Substitutional Pt on the Ni site in Ni2GaO4 [No. 141] (1 in 8) was studied in AM05 (remark: doubtful: it includes the strain energy of another functional's geometry), where its substitution energy equals 1.2 eV. The (110) surface of tetragonal silver indium selenide (8.6 Å film) was studied in PBEsol, where its ionization energy equals 5.6 eV.